{"compound": "Ir2Co5(11-20)", "space_group": "R-3m", "system": "film 3.9 angstroms in thickness", "method": "DFT-PBEsol", "γ_surf [J m⁻²]": 2.92}
{"compound": "In4Al3AsSb6", "space_group": "P1", "system": "neutral Sb vacancy (V_Sb) (site 2 of 6), 28-atom cell, chemical potentials of the pure elements", "method": "DFT (LDA)", "remark": "doubtful: it includes the strain energy of another functional's geometry", "formation energy E_f [eV]": 3.01}
{"compound": "Zr3AlS", "space_group": "Cmcm", "system": "neutral Al-on-Zr antisite (15-fold site), 30-atom cell", "method": "DFT-r2SCAN", "largest displacement of a host atom [Å]": 0.185}
{"compound": "ScAlInGaO6", "space_group": "R3", "method": "DFT (LDA)", "atomic volume [Å³/atom]": 10.3}
{"compound": "Pd6InBi2(10-10)", "space_group": "P-62m", "system": "film 19.5 angstroms in thickness", "method": "DFT-r2SCAN", "average nearest-neighbor distance ⟨d_NN⟩ [Å]": 2.720, "distance between the top and bottom atomic planes of the slab [Å]": 17.64, "shortest interatomic distance d_min [Å]": 2.674}
{"compound": "Ag7Cu", "space_group": "I4/mmm", "method": "vdW-DF3-opt1", "D(E) averaged from about 0.4 eV below to about 0.4 eV above E_F [states/eV per atom]": 0.279}
{"compound": "Ba2Ag3InAl4", "space_group": "P-4m2", "system": "neutral Ba vacancy (V_Ba), 30-site supercell", "method": "DFT-r2SCAN", "mean outward NN displacement Δr around the defect [Å]": -0.062, "largest displacement of a host atom [Å]": 0.180}
{"compound": "Ga2B3P5", "space_group": "Imm2", "system": "neutral P vacancy (V_P) (next to 3 B), 30-site supercell", "method": "DFT (LDA)", "calculated highest occupied to lowest unoccupied eigenvalue gap [eV]": 0.000}
{"compound": "ScGeSe(100)", "space_group": "P4/nmm", "system": "film 11.0 angstroms in thickness", "method": "DFT-PBEsol", "electron work function [eV]": 4.38}
{"compound": "KRhTe2", "space_group": "R3m", "method": "DFT-r2SCAN", "remark": "without LO-TO splitting", "highest Γ-point phonon frequency [cm-1]": 195}
{"compound": "Ba2IrO4", "space_group": "I4/mmm", "system": "Sc at the Ir position (Sc_Ir), on 1 of 5 sublattice sites", "method": "PET-MAD-S 1.6 (machine-learned potential)", "energy of substitution [eV]": -8.43}
{"compound": "YLaK2O4", "space_group": "P2/m, no. 10", "system": "Rb incorporated on the K sublattice (site 2 of 2), site fraction 1/8", "method": "SOGGA", "energy of substitution [eV]": 0.26}